Simulation summary

compound; symmetry; system; functional; remark; computed band gap [eV]
trigonal lithium hexafluorostannate; P321, No. 150; -1% (10-10) biaxial strain; evGW0@r2SCAN; doubtful: the cell may not be fully relaxed; 10.7